compound; case; functional; remark; result
bare W(110); "reaction HfCl4 → HfCl3* + Cl* at a full inhibitor layer of butanoic acid (bound by nPrCOOH → C4H7O* + O* + ½ H2; 4.0 per nm²), less one molecule per cell,, 1.48 nm² cell, gas at 10 Pa"; transition-state theory on optB88-vdW//r²SCAN+rVV10; "not checked against measurements; from a constrained structure, not a true saddle; the inhibitors move aside, over an unknown barrier; with estimated vibrations"; "log10(k_rev/s⁻¹) at 250 °C 12.5; base-10 logarithm of the per-site forward rate in s⁻¹ at 250 °C, assuming no reverse reaction 4.1"
bare molybdenum(110); "reaction MoO2(acac)2 → C10H13MoO6* + H* (by C-H scission; MoO2(acac)2 = bis(acetylacetonato)dioxomolybdenum), 1.54 nm² cell, gas at 10 Pa"; transition-state theory on r²SCAN+rVV10; "this method missed its lab check on sticking probabilities; other bonds change too"; "log10(k_rev/s⁻¹) at 250 °C 4.2; log10 of the probability of reaction per gas-surface collision at 250 °C 0.0"
bare ruthenium(0001); "reaction C5H14NSi* + H2 → SiMe3(NMe2) + H* at a full inhibitor layer of (dimethylamino)trimethylsilane (bound by SiMe3(NMe2) → SiC5H14N* + ½ H2; 1.9 per nm²), 1.57 nm² cell, gas at 10 Pa"; transition-state theory on rev-vdW-DF2//r²SCAN+rVV10; "r2SCAN+rVV10 missed its lab check on layers' densities and losses; a barrierless path may exist"; "log10(k_rev/s⁻¹) at 250 °C 8.5; log10 of the probability of reaction per gas-surface collision at 250 °C -2.3"
amorphous HfO₂ film surface with an areal OH density of 6.7/nm²; "reaction O-H* + Ru(EtCp)2 → O-Ru(EtCp)* + EtCpH (Ru(EtCp)2 = bis(ethylcyclopentadienyl)ruthenium) at a full inhibitor layer of acetylacetone (enol) (bound by Hacac + OH* → C5H7O2* + H2O; 3.3 per nm²), 1.19 nm² cell, gas at 10 Pa"; transition-state theory on rev-vdW-DF2//r²SCAN+rVV10; "not checked against measurements; a higher saddle may lie on the way; a surface atom is drawn up, over an unknown barrier; an unconfirmed saddle; one patch of a glass that a learned potential made; with estimated vibrations"; "log10(k_rev/s⁻¹) at 250 °C 9.4; log10 of the probability of reaction per gas-surface collision at 250 °C -39.7"